Crystal & Space group & Method & net spin moment [μB/atom] \\
\hline
Zr$_{5}$YN$_{4}$ & C2/m & r2SCAN meta-GGA & 0.00 \\